Computed values

Formula; Space group; Theory; Remark; Result
Fe₂IrRh₃Pt₃; No. 8; GGA-PBEsol; not the ground state; "mass per unit volume 16.14 g/cm3; avg. NN distance r_NN 2.638 angstrom; a-axis lattice constant 8.440 angstrom; lattice parameter b 3.821 angstrom; cell parameter along the c axis 8.036 angstrom; angle β between the conventional lattice vectors a and c 108.0 deg"
Ti₁₂C₃ON₂; No. 35; HSE12s; -; volume 12.4 Å^3/atom